Relaxed structures from a DFT study of Sb on Ir's site at the 1/2⟨110⟩ edge dislocation in Ir (Fm-3m)

They can include metastable forms and reference structures, such as a clean host or a free molecule. Learned potentials proposed many of the starting structures, and made any amorphous part.

The defect in the dipole's cell (Ir743Sb), relaxed in PBEsol with the first 502 atoms held:
744
Lattice="42.242 0 0 0.0701 26.5451 2.3458 0 0 9.383" pbc="T T T"
Ir 19.674 1.133 0.743
Ir 2.668 1.22 0.73
Ir 16.853 1.278 0.72
Ir 5.489 1.352 0.706
Ir 8.315 1.439 0.677
Ir 11.181 1.449 0.669
Ir 14.026 1.4 0.69
Ir 28.224 7.383 0.734
Ir 25.526 7.457 0.736
Ir 22.84 7.565 0.741
Ir 41.702 7.654 0.747
Ir 30.897 0.72 0.81
Ir 33.708 0.748 0.805
Ir 28.086 0.762 0.802
Ir 36.507 0.834 0.788
Ir 25.286 0.861 0.784
Ir 22.484 0.992 0.763
Ir 39.303 0.955 0.769
Ir 42.103 1.085 0.75
Ir 20.177 7.7 0.76
Ir 2.107 7.796 0.775
Ir 17.555 7.863 0.803
Ir 4.707 7.96 0.83
Ir 7.276 8.044 0.896
Ir 9.841 8.022 0.949
Ir 12.414 8.031 0.931
Ir 14.977 8.009 0.867
Ir 6.8 3.602 1.431
Ir 9.733 3.622 1.377
Ir 12.665 3.618 1.392
Ir 26.747 3.003 1.547
Ir 23.969 3.109 1.533
Ir 37.836 3.08 1.538
Ir 21.181 3.238 1.515
Ir 40.616 3.198 1.523
Ir 1.162 3.329 1.503
Ir 18.383 3.382 1.49
Ir 3.962 3.468 1.474
Ir 15.565 3.534 1.456
Ir 24.257 9.728 1.515
Ir 21.604 9.854 1.529
Ir 21.813 16.566 1.547
Ir 29.52 2.937 1.554
Ir 32.292 2.931 1.555
Ir 35.063 2.984 1.55
Ir 18.97 10.005 1.554
Ir 3.313 10.1 1.57
Ir 5.931 10.223 1.606
Ir 13.737 10.248 1.623
Ir 16.351 10.158 1.589
Ir 8.541 10.271 1.633
Ir 11.137 10.272 1.638
Ir 19.172 16.71 1.567
Ir 16.514 16.827 1.579
Ir 5.818 16.881 1.584
Ir 8.494 16.936 1.588
Ir 11.169 16.945 1.59
Ir 13.844 16.908 1.586
Ir 8.284 5.759 2.011
Ir 11.192 5.761 1.983
Ir 14.15 5.728 2.069
Ir 17.116 5.632 2.23
Ir 5.264 5.703 2.182
Ir 30.916 5.138 2.314
Ir 25.435 5.249 2.306
Ir 28.178 5.171 2.312
Ir 33.652 5.159 2.313
Ir 36.393 5.227 2.308
Ir 39.138 5.327 2.3
Ir 22.684 5.359 2.296
Ir 41.892 5.447 2.288
Ir 19.923 5.49 2.277
Ir 2.424 5.579 2.26
Ir 22.99 12.017 2.301
Ir 20.355 12.164 2.323
Ir 23.235 18.714 2.306
Ir 20.597 18.867 2.339
Ir 21.048 25.434 2.341
Ir 40.864 25.39 2.347
Ir 1.424 25.523 2.329
Ir 4.221 25.648 2.309
Ir 18.241 25.573 2.321
Ir 7.017 25.749 2.291
Ir 15.44 25.696 2.301
Ir 9.823 25.798 2.282
Ir 12.638 25.779 2.285
Ir 17.726 12.317 2.352
Ir 4.569 12.395 2.368
Ir 15.094 12.433 2.383
Ir 7.204 12.476 2.398
Ir 9.835 12.503 2.415
Ir 12.462 12.49 2.409
Ir 17.926 18.993 2.353
Ir 4.428 19.056 2.357
Ir 7.128 19.131 2.358
Ir 15.235 19.091 2.356
Ir 9.832 19.166 2.358
Ir 12.534 19.152 2.358
Ir 26.69 25.154 2.39
Ir 23.864 25.29 2.364
Ir 6.901 1.404 3.036
Ir 12.611 1.437 3.022
Ir 9.741 1.451 3.015
Ir 26.686 0.806 3.139
Ir 35.109 0.785 3.143
Ir 23.885 0.924 3.119
Ir 37.904 0.892 3.124
Ir 40.702 1.019 3.105
Ir 21.08 1.062 3.099
Ir 1.263 1.153 3.086
Ir 18.266 1.205 3.077
Ir 4.078 1.289 3.065
Ir 15.44 1.345 3.052
Ir 26.874 7.415 3.08
Ir 24.181 7.507 3.083
Ir 21.505 7.63 3.094
Ir 0.788 7.722 3.104
Ir 18.86 7.777 3.123
Ir 3.413 7.877 3.145
Ir 21.742 14.33 3.109
Ir 19.109 14.479 3.132
Ir 16.465 14.604 3.149
Ir 19.435 21.139 3.143
Ir 2.979 21.211 3.135
Ir 5.723 21.307 3.128
Ir 13.938 21.339 3.125
Ir 16.682 21.254 3.132
Ir 8.463 21.368 3.123
Ir 11.2 21.38 3.123
Ir 29.49 0.733 3.153
Ir 32.305 0.725 3.155
Ir 16.264 7.949 3.179
Ir 5.994 8.019 3.209
Ir 13.695 8.034 3.247
Ir 5.849 14.661 3.157
Ir 8.505 14.715 3.168
Ir 11.159 14.723 3.171
Ir 13.813 14.687 3.163
Ir 25.017 20.865 3.222
Ir 22.2 21.005 3.166
Ir 8.557 8.041 3.273
Ir 11.129 8.018 3.297
Ir 8.262 3.624 3.741
Ir 11.193 3.619 3.722
Ir 19.783 3.308 3.849
Ir 2.56 3.398 3.836
Ir 5.374 3.54 3.803
Ir 16.979 3.456 3.82
Ir 14.134 3.597 3.773
Ir 30.906 2.926 3.9
Ir 28.134 2.964 3.897
Ir 33.677 2.951 3.899
Ir 36.449 3.028 3.89
Ir 25.36 3.052 3.886
Ir 39.225 3.137 3.877
Ir 22.576 3.172 3.871
Ir 42.009 3.262 3.859
Ir 25.59 9.676 3.856
Ir 22.928 9.787 3.867
Ir 20.285 9.927 3.886
Ir 2.001 10.024 3.9
Ir 17.659 10.085 3.916
Ir 4.623 10.17 3.934
Ir 23.126 16.487 3.878
Ir 20.495 16.641 3.904
Ir 4.482 16.838 3.927
Ir 17.845 16.773 3.92
Ir 7.156 16.914 3.933
Ir 9.832 16.946 3.935
Ir 12.507 16.933 3.934
Ir 15.18 16.873 3.929
Ir 1.507 23.342 3.911
Ir 20.944 23.258 3.926
Ir 18.154 23.39 3.906
Ir 4.286 23.459 3.897
Ir 7.058 23.548 3.886
Ir 15.374 23.501 3.892
Ir 9.83 23.593 3.882
Ir 12.601 23.575 3.884
Ir 15.043 10.213 3.953
Ir 7.238 10.257 3.968
Ir 9.84 10.274 3.984
Ir 12.435 10.265 3.979
Ir 23.743 23.113 3.952
Ir 9.744 5.763 4.33
Ir 6.777 5.737 4.43
Ir 12.648 5.752 4.35
Ir 15.676 5.691 4.517
Ir 24.061 5.301 4.647
Ir 37.765 5.274 4.65
Ir 21.305 5.423 4.634
Ir 40.514 5.385 4.641
Ir 1.031 5.513 4.623
Ir 3.833 5.646 4.58
Ir 18.526 5.561 4.604
Ir 24.311 11.953 4.638
Ir 5.619 25.703 4.646
Ir 14.04 25.745 4.637
Ir 8.418 25.781 4.63
Ir 11.232 25.798 4.628
Ir 29.547 5.148 4.66
Ir 32.284 5.142 4.66
Ir 26.807 5.205 4.655
Ir 35.022 5.188 4.657
Ir 21.671 12.089 4.657
Ir 19.04 12.241 4.683
Ir 3.253 12.332 4.699
Ir 5.886 12.443 4.729
Ir 16.41 12.382 4.713
Ir 13.778 12.468 4.744
Ir 21.922 18.794 4.672
Ir 19.265 18.933 4.693
Ir 16.582 19.046 4.701
Ir 5.777 19.098 4.703
Ir 13.885 19.127 4.703
Ir 8.48 19.154 4.704
Ir 11.183 19.165 4.704
Ir 25.277 25.217 4.721
Ir 22.454 25.363 4.698
Ir 19.644 25.504 4.677
Ir 42.266 25.457 4.684
Ir 2.823 25.587 4.665
Ir 16.84 25.638 4.656
Ir 8.52 12.495 4.755
Ir 11.148 12.501 4.761
Ir 28.104 25.104 4.752
Ir 19.675 1.132 5.434
Ir 42.103 1.085 5.442
Ir 2.668 1.22 5.422
Ir 16.853 1.279 5.411
Ir 5.489 1.353 5.398
Ir 8.315 1.439 5.369
Ir 11.181 1.449 5.36
Ir 14.027 1.4 5.381
Ir 28.224 7.383 5.425
Ir 25.526 7.457 5.427
Ir 22.84 7.565 5.433
Ir 41.702 7.653 5.439
Ir 23.057 14.252 5.441
Ir 30.897 0.719 5.501
Ir 33.708 0.748 5.496
Ir 28.086 0.762 5.494
Ir 36.507 0.834 5.479
Ir 25.286 0.861 5.475
Ir 22.484 0.992 5.455
Ir 39.303 0.955 5.46
Ir 20.177 7.7 5.451
Ir 2.107 7.796 5.467
Ir 17.555 7.863 5.494
Ir 4.706 7.96 5.521
Ir 20.427 14.406 5.467
Ir 17.789 14.546 5.487
Ir 4.521 14.617 5.497
Ir 7.177 14.694 5.509
Ir 9.832 14.725 5.517
Ir 12.485 14.711 5.514
Ir 15.139 14.652 5.502
Ir 23.603 20.935 5.532
Ir 20.814 21.075 5.497
Ir 18.057 21.2 5.483
Ir 4.352 21.263 5.477
Ir 7.094 21.343 5.471
Ir 15.309 21.3 5.474
Ir 9.832 21.38 5.468
Ir 12.568 21.366 5.469
Ir 7.276 8.044 5.588
Ir 9.841 8.022 5.641
Ir 12.414 8.031 5.622
Ir 14.977 8.009 5.559
Ir 15.564 3.534 6.148
Ir 6.8 3.602 6.122
Ir 9.733 3.622 6.068
Ir 12.665 3.618 6.084
Ir 29.52 2.937 6.245
Ir 32.292 2.931 6.246
Ir 26.747 3.003 6.238
Ir 35.063 2.984 6.241
Ir 23.969 3.109 6.225
Ir 37.836 3.08 6.229
Ir 21.181 3.238 6.207
Ir 40.616 3.198 6.214
Ir 1.162 3.329 6.194
Ir 18.384 3.381 6.181
Ir 3.962 3.468 6.166
Ir 24.257 9.728 6.206
Ir 21.604 9.854 6.221
Ir 18.97 10.005 6.245
Ir 21.813 16.566 6.238
Ir 2.897 23.403 6.249
Ir 16.763 23.449 6.244
Ir 5.673 23.508 6.236
Ir 13.988 23.544 6.232
Ir 8.444 23.577 6.229
Ir 11.215 23.592 6.228
Ir 3.313 10.1 6.262
Ir 5.931 10.223 6.298
Ir 13.737 10.248 6.314
Ir 16.351 10.158 6.28
Ir 8.541 10.271 6.324
Ir 11.137 10.272 6.33
Ir 19.172 16.71 6.259
Ir 16.514 16.827 6.271
Ir 5.818 16.881 6.276
Ir 8.494 16.936 6.28
Ir 11.169 16.945 6.281
Ir 13.844 16.908 6.277
Ir 25.15 23.037 6.315
Ir 22.343 23.187 6.283
Ir 19.548 23.326 6.261
Ir 8.284 5.759 6.702
Ir 11.192 5.761 6.675
Ir 14.15 5.728 6.76
Ir 17.116 5.632 6.922
Ir 5.264 5.703 6.873
Ir 30.916 5.138 7.006
Ir 25.435 5.249 6.998
Ir 28.178 5.17 7.004
Ir 33.652 5.159 7.005
Ir 36.393 5.227 7
Ir 39.138 5.327 6.992
Ir 22.684 5.359 6.987
Ir 41.892 5.447 6.98
Ir 19.923 5.49 6.968
Ir 2.424 5.579 6.952
Ir 22.99 12.017 6.993
Ir 20.355 12.164 7.015
Ir 17.726 12.317 7.043
Ir 23.235 18.714 6.997
Ir 20.597 18.867 7.031
Ir 17.926 18.993 7.044
Ir 4.428 19.056 7.048
Ir 7.128 19.131 7.049
Ir 15.235 19.091 7.048
Ir 9.832 19.166 7.05
Ir 12.534 19.152 7.049
Ir 21.048 25.434 7.033
Ir 40.864 25.39 7.039
Ir 1.424 25.523 7.02
Ir 4.221 25.648 7.001
Ir 18.241 25.573 7.013
Ir 7.017 25.749 6.983
Ir 15.441 25.696 6.992
Ir 9.823 25.798 6.973
Ir 12.638 25.779 6.977
Ir 4.569 12.395 7.059
Ir 15.094 12.433 7.075
Ir 7.204 12.476 7.089
Ir 9.835 12.503 7.106
Ir 12.462 12.49 7.101
Ir 26.691 25.154 7.082
Ir 23.864 25.29 7.055
Ir 15.44 1.345 7.743
Ir 6.901 1.405 7.728
Ir 12.611 1.437 7.714
Ir 9.741 1.451 7.706
Ir 29.49 0.733 7.845
Ir 32.305 0.726 7.846
Ir 26.686 0.806 7.831
Ir 35.109 0.785 7.834
Ir 23.885 0.924 7.811
Ir 37.904 0.892 7.816
Ir 40.702 1.019 7.797
Ir 21.08 1.062 7.791
Ir 1.264 1.153 7.778
Ir 18.266 1.205 7.769
Ir 4.078 1.289 7.756
Ir 26.874 7.415 7.772
Ir 24.181 7.507 7.775
Ir 21.505 7.63 7.786
Ir 0.788 7.722 7.796
Ir 18.86 7.777 7.815
Ir 3.413 7.877 7.837
Ir 21.742 14.33 7.801
Ir 19.109 14.479 7.824
Ir 16.465 14.604 7.841
Ir 5.849 14.661 7.849
Ir 19.435 21.139 7.835
Ir 2.979 21.211 7.827
Ir 5.723 21.307 7.819
Ir 13.938 21.339 7.817
Ir 16.682 21.254 7.824
Ir 8.463 21.368 7.815
Ir 11.2 21.38 7.814
Ir 16.264 7.949 7.87
Ir 5.994 8.019 7.9
Ir 13.695 8.034 7.938
Ir 8.505 14.715 7.86
Ir 11.159 14.723 7.863
Ir 13.813 14.687 7.855
Ir 25.017 20.865 7.913
Ir 22.2 21.005 7.857
Ir 8.558 8.041 7.964
Ir 11.129 8.018 7.988
Ir 8.262 3.625 8.433
Ir 11.194 3.619 8.413
Ir 19.783 3.308 8.541
Ir 2.56 3.398 8.527
Ir 5.374 3.54 8.494
Ir 16.979 3.456 8.511
Ir 14.134 3.597 8.465
Ir 25.59 9.676 8.547
Ir 30.906 2.926 8.592
Ir 28.134 2.964 8.589
Ir 33.677 2.951 8.591
Ir 36.449 3.028 8.582
Ir 25.359 3.052 8.578
Ir 39.225 3.137 8.568
Ir 22.576 3.172 8.562
Ir 42.009 3.262 8.551
Ir 22.928 9.787 8.558
Ir 20.285 9.927 8.577
Ir 2.001 10.024 8.591
Ir 17.659 10.085 8.608
Ir 4.623 10.17 8.625
Ir 15.043 10.213 8.644
Ir 23.126 16.487 8.569
Ir 20.495 16.641 8.596
Ir 4.482 16.838 8.619
Ir 17.845 16.773 8.612
Ir 7.156 16.914 8.624
Ir 9.832 16.946 8.627
Ir 12.507 16.933 8.625
Ir 15.18 16.873 8.62
Ir 23.743 23.113 8.644
Ir 1.507 23.342 8.603
Ir 20.944 23.258 8.617
Ir 18.154 23.39 8.598
Ir 4.286 23.459 8.588
Ir 7.058 23.548 8.577
Ir 15.374 23.501 8.583
Ir 9.83 23.593 8.574
Ir 12.601 23.575 8.575
Ir 7.238 10.257 8.659
Ir 9.84 10.274 8.675
Ir 12.435 10.265 8.671
Ir 9.744 5.764 9.022
Ir 12.648 5.752 9.041
Ir 6.776 5.737 9.122
Ir 15.676 5.691 9.209
Ir 26.807 5.205 9.347
Ir 35.022 5.188 9.348
Ir 24.061 5.301 9.339
Ir 37.765 5.274 9.342
Ir 21.305 5.423 9.326
Ir 40.515 5.385 9.332
Ir 1.031 5.513 9.315
Ir 3.833 5.646 9.271
Ir 18.526 5.561 9.295
Ir 24.311 11.953 9.33
Ir 21.671 12.089 9.349
Ir 16.84 25.638 9.348
Ir 5.619 25.703 9.337
Ir 14.04 25.745 9.329
Ir 8.418 25.781 9.322
Ir 11.232 25.798 9.319
Ir 29.547 5.148 9.351
Ir 32.284 5.142 9.352
Ir 19.04 12.241 9.374
Ir 3.253 12.332 9.39
Ir 5.886 12.443 9.421
Ir 16.41 12.382 9.404
Ir 8.52 12.495 9.446
Ir 13.777 12.468 9.436
Ir 21.922 18.794 9.363
Ir 19.265 18.933 9.385
Ir 16.582 19.046 9.392
Ir 5.777 19.098 9.395
Ir 13.885 19.127 9.395
Ir 8.48 19.154 9.395
Ir 11.183 19.165 9.395
Ir 28.104 25.105 9.444
Ir 25.277 25.217 9.413
Ir 22.454 25.363 9.389
Ir 19.644 25.504 9.369
Ir 42.266 25.457 9.375
Ir 2.823 25.587 9.356
Ir 11.148 12.501 9.452
Ir 23.057 14.252 10.132
Ir 20.427 14.406 10.159
Ir 17.789 14.546 10.179
Ir 4.521 14.617 10.188
Ir 7.177 14.694 10.201
Ir 9.832 14.725 10.209
Ir 12.485 14.711 10.206
Ir 15.139 14.652 10.194
Ir 23.603 20.935 10.224
Ir 20.814 21.075 10.189
Ir 18.057 21.2 10.175
Ir 4.352 21.263 10.168
Ir 7.094 21.343 10.162
Ir 15.309 21.3 10.166
Ir 9.832 21.38 10.16
Ir 12.568 21.366 10.161
Ir 2.897 23.403 10.941
Ir 16.763 23.449 10.936
Ir 5.673 23.508 10.928
Ir 13.988 23.544 10.924
Ir 8.444 23.577 10.92
Ir 11.215 23.592 10.92
Ir 25.15 23.037 11.006
Ir 22.343 23.187 10.975
Ir 19.548 23.326 10.952
Ir 30.925 7.351 0.733
Ir 33.629 7.37 0.733
Ir 36.332 7.432 0.734
Ir 39.027 7.529 0.736
Ir 32.241 16.249 1.446
Ir 26.924 9.633 1.507
Ir 29.597 9.581 1.503
Ir 32.272 9.57 1.503
Ir 34.949 9.611 1.505
Ir 37.623 9.689 1.512
Ir 40.285 9.81 1.522
Ir 0.686 9.949 1.541
Ir 27.057 16.293 1.476
Ir 29.651 16.253 1.452
Sb 34.858 16.291 1.467
Ir 24.438 16.408 1.513
Ir 37.497 16.372 1.508
Ir 40.109 16.52 1.54
Ir 0.49 16.662 1.562
Ir 3.149 16.787 1.577
Ir 30.952 18.503 2.133
Ir 25.822 18.546 2.245
Ir 28.386 18.488 2.179
Ir 33.51 18.543 2.176
Ir 36.111 18.575 2.231
Ir 28.289 11.823 2.272
Ir 30.943 11.795 2.265
Ir 33.596 11.8 2.272
Ir 25.635 11.898 2.284
Ir 36.255 11.86 2.284
Ir 38.904 11.975 2.296
Ir 41.546 12.113 2.314
Ir 1.938 12.26 2.338
Ir 38.698 18.664 2.291
Ir 41.323 18.824 2.335
Ir 1.743 18.95 2.351
Ir 29.518 25.081 2.418
Ir 32.388 25.078 2.421
Ir 35.229 25.134 2.395
Ir 38.053 25.255 2.368
Ir 29.636 14.028 3.022
Ir 32.266 14.021 3.022
Ir 27.004 14.073 3.047
Ir 29.574 7.362 3.079
Ir 32.277 7.355 3.079
Ir 34.981 7.396 3.08
Ir 37.681 7.477 3.081
Ir 40.367 7.588 3.086
Ir 34.898 14.007 3.073
Ir 37.53 14.142 3.072
Ir 24.371 14.179 3.079
Ir 40.165 14.283 3.099
Ir 0.557 14.427 3.124
Ir 3.198 14.56 3.143
Ir 0.227 21.095 3.147
Ir 36.881 20.86 3.249
Ir 39.698 20.964 3.173
Ir 28.019 20.782 3.395
Ir 33.863 20.797 3.419
Ir 30.944 20.761 3.451
Ir 30.935 9.573 3.847
Ir 33.609 9.583 3.849
Ir 30.955 16.25 3.799
Ir 25.743 16.341 3.841
Ir 28.353 16.265 3.81
Ir 33.549 16.25 3.835
Ir 28.261 9.602 3.85
Ir 36.288 9.644 3.854
Ir 38.955 9.749 3.861
Ir 41.608 9.877 3.876
Ir 36.185 16.312 3.871
Ir 38.791 16.445 3.876
Ir 41.422 16.593 3.901
Ir 1.823 16.728 3.917
Ir 40.963 23.215 3.931
Ir 35.339 22.947 4
Ir 26.57 22.961 3.988
Ir 38.162 23.077 3.959
Ir 29.484 22.904 4.053
Ir 32.395 22.909 4.057
Ir 29.67 18.496 4.494
Ir 32.243 18.496 4.489
Ir 34.814 18.492 4.528
Ir 29.615 11.803 4.613
Ir 32.269 11.796 4.613
Ir 34.925 11.811 4.636
Ir 26.962 11.855 4.623
Ir 37.58 11.916 4.635
Ir 40.227 12.041 4.65
Ir 27.108 18.5 4.557
Ir 24.534 18.626 4.624
Ir 37.395 18.597 4.603
Ir 0.621 12.186 4.671
Ir 40 18.748 4.662
Ir 0.407 18.889 4.69
Ir 3.084 19.007 4.701
Ir 36.643 25.19 4.727
Ir 39.461 25.324 4.703
Ir 30.952 25.076 4.771
Ir 33.816 25.093 4.754
Ir 30.926 7.352 5.424
Ir 33.629 7.369 5.426
Ir 36.332 7.431 5.426
Ir 39.026 7.531 5.428
Ir 28.32 14.043 5.378
Ir 30.95 14.018 5.365
Ir 33.579 14.024 5.385
Ir 25.687 14.118 5.409
Ir 36.216 14.086 5.41
Ir 38.85 14.205 5.431
Ir 41.482 14.354 5.458
Ir 1.876 14.497 5.48
Ir 38.299 20.9 5.544
Ir 41.09 21.03 5.501
Ir 1.604 21.156 5.486
Ir 26.487 20.816 5.643
Ir 35.375 20.799 5.678
Ir 29.498 20.764 5.788
Ir 32.383 20.766 5.783
Ir 29.652 16.254 6.143
Ir 32.241 16.252 6.14
Ir 26.924 9.633 6.198
Ir 29.597 9.58 6.194
Ir 32.271 9.572 6.193
Ir 34.949 9.614 6.196
Ir 37.623 9.694 6.203
Ir 40.284 9.81 6.214
Ir 0.686 9.949 6.232
Ir 27.05 16.293 6.168
Ir 34.861 16.276 6.161
Ir 24.435 16.409 6.205
Ir 37.493 16.371 6.197
Ir 40.108 16.519 6.232
Ir 0.498 16.663 6.254
Ir 3.151 16.787 6.268
Ir 36.755 23.003 6.322
Ir 39.567 23.147 6.289
Ir 0.115 23.28 6.266
Ir 28.01 22.912 6.367
Ir 30.942 22.908 6.407
Ir 33.876 22.907 6.377
Ir 30.96 18.509 6.825
Ir 33.535 18.498 6.849
Ir 25.824 18.548 6.937
Ir 28.39 18.485 6.871
Ir 36.109 18.516 6.907
Ir 28.288 11.823 6.963
Ir 30.941 11.795 6.955
Ir 33.595 11.806 6.967
Ir 25.635 11.898 6.976
Ir 36.255 11.867 6.978
Ir 38.907 11.977 6.985
Ir 41.547 12.112 7.005
Ir 1.938 12.26 7.03
Ir 38.69 18.67 6.983
Ir 41.319 18.821 7.026
Ir 1.742 18.95 7.043
Ir 29.518 25.081 7.109
Ir 32.391 25.077 7.111
Ir 35.228 25.133 7.086
Ir 38.052 25.253 7.06
Ir 29.634 14.026 7.716
Ir 32.26 14.017 7.714
Ir 27.003 14.073 7.738
Ir 34.896 14.053 7.737
Ir 29.575 7.363 7.771
Ir 32.276 7.354 7.77
Ir 34.981 7.397 7.77
Ir 37.682 7.477 7.771
Ir 40.366 7.59 7.777
Ir 37.536 14.135 7.765
Ir 24.371 14.179 7.77
Ir 40.166 14.28 7.792
Ir 0.558 14.427 7.815
Ir 3.198 14.56 7.834
Ir 0.226 21.094 7.838
Ir 36.872 20.831 7.931
Ir 39.7 20.962 7.864
Ir 28.014 20.783 8.086
Ir 30.945 20.764 8.144
Ir 33.824 20.796 8.097
Ir 28.26 9.601 8.541
Ir 30.936 9.574 8.539
Ir 33.611 9.581 8.54
Ir 36.286 9.641 8.544
Ir 30.957 16.25 8.48
Ir 25.743 16.341 8.532
Ir 28.353 16.265 8.496
Ir 33.544 16.267 8.456
Ir 36.179 16.318 8.494
Ir 38.954 9.753 8.554
Ir 41.609 9.877 8.567
Ir 38.79 16.44 8.554
Ir 41.422 16.592 8.587
Ir 1.823 16.728 8.608
Ir 38.165 23.073 8.649
Ir 40.962 23.213 8.622
Ir 29.483 22.904 8.743
Ir 32.392 22.917 8.747
Ir 35.334 22.939 8.686
Ir 26.568 22.962 8.68
Ir 27.109 18.5 9.247
Ir 29.674 18.489 9.189
Ir 32.256 18.5 9.184
Ir 34.825 18.562 9.187
Ir 29.613 11.803 9.304
Ir 32.261 11.778 9.3
Ir 34.925 11.824 9.311
Ir 26.961 11.854 9.314
Ir 37.586 11.901 9.322
Ir 40.229 12.043 9.342
Ir 24.535 18.626 9.315
Ir 37.395 18.578 9.304
Ir 0.622 12.185 9.362
Ir 40.001 18.745 9.355
Ir 0.407 18.888 9.381
Ir 3.084 19.007 9.392
Ir 33.814 25.095 9.447
Ir 36.64 25.188 9.416
Ir 39.459 25.322 9.394
Ir 30.951 25.077 9.461
Ir 28.318 14.04 10.069
Ir 30.946 14.016 10.057
Ir 33.566 13.993 10.059
Ir 25.686 14.119 10.101
Ir 36.224 14.052 10.089
Ir 38.85 14.206 10.124
Ir 41.483 14.353 10.15
Ir 1.877 14.498 10.172
Ir 38.29 20.894 10.235
Ir 41.088 21.029 10.193
Ir 1.603 21.155 10.177
Ir 26.487 20.815 10.335
Ir 35.353 20.816 10.376
Ir 29.497 20.763 10.476
Ir 32.383 20.772 10.479
Ir 36.756 23.008 11.008
Ir 39.565 23.145 10.979
Ir 0.115 23.28 10.957
Ir 28.01 22.912 11.059
Ir 30.943 22.908 11.099
Ir 33.871 22.916 11.07
